Simulation summary

NTiZnZr in Cmcm by r²SCAN => ω_p 3.06 eV, r.m.s. Fermi speed 3.15 ×10⁵ m/s, bulk resistivity × electron mean free path 18.3 ×10⁻¹⁶ Ω m², minimum plasma energy ħω_p 2.36 eV, largest intraband plasma frequency 3.91 eV, best-axis ρλ 10.9 ×10⁻¹⁶ Ω m²
AuGe2MgSr in I-4m2 by r²SCAN => imaginary part of the dielectric constant due to interband transitions at 0.5 eV 9.3, imaginary part of the dielectric constant due to interband transitions at 0.75 eV 10, imaginary part of the dielectric constant due to interband transitions at 1 eV 11, imaginary part of the dielectric constant due to interband transitions at 1.25 eV 13, imaginary part of the dielectric constant due to interband transitions at 1.5 eV 16, imaginary part of the dielectric constant due to interband transitions at 2 eV 14